Simulation summary

Within HSE06@PBE, LaBiAl2O6 in P42/mcm (-3% biaxial strain in the (001) plane, other dimensions held) is found to have a theoretical smallest direct gap of 4.416 eV.

α-Sn ((111) plane strained biaxially by -1%) was studied in r²SCAN, where its DOS within ~0.2 eV of EF equals 0.018 states/eV per atom.

HfVCN in R3m was studied in PBEsol, where its average volume per atom equals 10.2 Å³/atom.

Within LDA, SiSn in Pmma (-0.8% biaxial strain in the (001) plane) (remark: doubtful) is found to have a lowest optical phonon frequency at Γ (imaginary shown as negative) of 53.59 cm-1.